Computed values

compound, space group, system, functional, remark, result
amorphous In-Ga-Zn oxide (In:Ga:Zn = 1:4:1), -, "O atom (bonded to 1 In and 2 Ga; 2.85 Å from the defect) at an O vacancy (charge +2; the missing O was bonded to 1 In, 1 Ga and 1 Zn; nearest metals Zn at 2.2 Å, In at 2.4 Å, Ga at 2.7 Å, Ga at 3.2 Å and Ga at 3.8 Å)", LAK on r2SCAN geometries, such values missed their lab check; a learned potential made the glass, quadrupole coupling C_Q of ¹⁷O 5.81 MHz
amorphous In-Ga-Zn oxide (In:Ga:Zn = 2:1:1), -, "O atom (bonded to 1 In and 2 Ga; 3.14 Å from the defect) at an O vacancy (charge 0; the missing O was bonded to 1 In and 2 Ga; nearest metals Ga at 1.1 Å, Ga at 1.7 Å, In at 2.6 Å, In at 3.0 Å and Zn at 3.3 Å)", LAK on r2SCAN geometries, such values missed their lab check; a learned potential made the glass, quadrupole coupling C_Q of ¹⁷O -3.65 MHz
SiH₂I₂* on NbSi₂(101̄2) (Si-terminated) with 9.1 Cl per nm² pre-adsorbed, -, simulation cell of 1.53 nm² in the surface plane, rev-vdW-DF2, this method missed its lab check on clean surfaces; the surface itself rearranges; the layer rearranges into a lower form than its reference; it may split as it lands; an adsorbate has partly split; an adsorbed state may be short-lived; the layer has a lower arrangement that the search missed; the search may have missed a lower arrangement of the layer; may include a further rebuilding of the surface; it binds differently on the clean surface, change in adsorption energy from the clean surface (positive if weaker) 1.19 eV
Ru grain-boundary diffusion in the Σ = 11 (113)[11̄0] symmetric tilt GB of FCC Rh, -, -, PBEsol, the same calculation in r2SCAN missed its lab check; not relaxed in its magnetic state, energy of the pair of substitutional Ru and a vacancy on Rh sites above the most stable state of Ru there 1.73 eV
sinoite (N₂OSi₂), -, "phosphorus at the silicon position (P_Si), μ_tot(q = -2) = 1 μB, μ_tot(q = -3) = 0 μB, q = -2 in a metastable atomic configuration", r²SCAN, it has rearranged away from the named sites; one charge is never the lowest (negative U); such values missed their lab check, "relaxation energy (charge -2, from the geometry of charge -3) 1.12 eV; Huang Rhys factor (charge -2, from the geometry of charge -3) 28; effective phonon energy (charge -2, along the -2/-3 configuration coordinate) 33 meV; relaxation energy (charge -3, from the geometry of charge -2) 1.11 eV; Huang Rhys factor (charge -3, from the geometry of charge -2) 26; effective phonon energy (charge -3, along the -2/-3 configuration coordinate) 35 meV"
surface reaction Al(CH₃CH(CH₂)CH₃)(CH₂CHCH₂)(ads) → Al(CH₂CHCH₂)(ads) + CH₃CH(CH₂)CH₃(ads) on the Al termination of NiAl(100), -, -, r2SCAN+rVV10//rev-vdW-DF2, this method puts whole depositions too far uphill, reaction energy (each species adsorbed separately) -0.25 eV
MoSi2, I4/mmm, "free-standing 1.19 nm thick (101) film, 12 atomic layers, both faces Si-terminated and cut 0.99 Å above the next Mo layer, with 7.4 H atoms/nm² adsorbed in an ordered layer on the top face, 300 K, current along [010]", RPBE on rescaled r2SCAN geometries, not checked against measurements, ballistic conductance per width (Fermi level shifted by -0.2 eV) 6.52 G₀/nm; ballistic conductance per width (Fermi level shifted by -0.1 eV) 5.79 G₀/nm; ballistic conductance per width (Fermi level shifted by +0.1 eV) 4.46 G₀/nm; ballistic conductance per width (Fermi level shifted by +0.2 eV) 4.31 G₀/nm
the reaction CCHCHC* → CHCHC* + C* on Al-terminated Ni2Al3(10-11), -, -, rev-vdW-DF2, not checked against measurements, reaction energy (each species adsorbed separately) -0.36 eV
"In-Ga-Zn oxide (amorphous, 2:1:2 metal atomic ratio)", -, "Zn atom (bonded to 4 O; 2.63 Å from the defect) at interstitial H (charge -1; as a hydroxyl; nearest metals Zn at 2.4 Å, In at 2.5 Å, Zn at 2.6 Å, Zn at 3.0 Å and In at 3.0 Å)", LAK on r2SCAN geometries, "such values missed their lab check; a learned potential made the glass; it may ionize in a larger cell; metals trap two of the electrons, and in HSE06 such forms are almost never as stable as charge +1; includes a lasting rearrangement of the glass", quadrupole coupling C_Q of ⁶⁷Zn 21.8 MHz
O vacancy in the near-interface region of SiO₂ on strained Si₀.₇₅Ge₀.₂₅(110) (matched to Si), -, "layer: amorphous SiO₂, distance from interface 1: 2.4 Å, bonded atoms: 2 Si", HISS, one site in one model; one charge is only metastable; not converged with the cell's size; the same calculation in HSE06 missed its lab check, transition level above valence band of Si0.75Ge0.25 (+2/0) -1.06 eV
Sc at the Σ11 (332)[1-10] symmetric tilt grain boundary in bcc Mo, -, 1.07 solute atoms per nm², r²SCAN, this method missed its lab check, segregation energy from its most stable site in bulk Mo (negative if bound) (most stable site) -0.55 eV
HfI₄ + HBr → HfBrI₃ + HI (gas-phase protonolysis), -, -, transition-state theory with Eckart tunneling on PBE0-D3(BJ)//ωB97X-D3(BJ), the same calculation in ωB97M-V missed its lab check on rates, "log10 of the rate constant in cm³ molecule⁻¹ s⁻¹ (100 °C, high-pressure limit) -14.2; log10 of the rate constant in cm³ molecule⁻¹ s⁻¹ (200 °C, high-pressure limit) -13.7; log10 of the rate constant in cm³ molecule⁻¹ s⁻¹ (300 °C, high-pressure limit) -13.4; log10 of the rate constant in cm³ molecule⁻¹ s⁻¹ (400 °C, high-pressure limit) -13.2"